crystal	space group	functional	calculated electronic band gap [eV]
HfSSe	C2/m	PBE	0.39